Simulation summary

r²SCAN on r²SCAN+rVV10 geometries run on adsorbate-free Mo(110), surface Mo atom (bonded to 10 Mo, and to 2 C of the adsorbate; level with the adsorbate-free surface's top heavy atom; one of 2 alike) beside reacted C2H4 (split into C2H2 (on Mo) and 2 × H (on Mo)), adsorbate coverage of 0.89 per nm² (remark: other products may be lower) finished: net Bader charge of the molybdenum atom in the ground state = 0.33 e, Bader charge on Mo in the core-hole state, including the charge of the hole = -0.13 e